Computed values

formula	space group	system	method	remark	N↑ − N↓ in the atom's Voronoi cell [electrons]
HfO2	Pca2_1	Si_Hf–Si_Hf, charge +1, spin 1/2, about C1 symmetry, nucleus: Hf with 7 O at 2.04 to 2.32 Å, 2.32 Å from the atom with the most spin	r2SCAN on HSE06 geometries	a lower, rearranged state exists; the electron may be partly the host's own	-0.006